TiSeS [P-4m2, No. 115] | DFT-PBEsol | formation energy from the elements: -1.22 eV atom⁻¹
Ba2SrTi3O9 [Cm, No. 8] | SCAN (remark: doubtful: it includes the strain energy of another functional's geometry) | formation energy from the elements: -3.50 eV atom⁻¹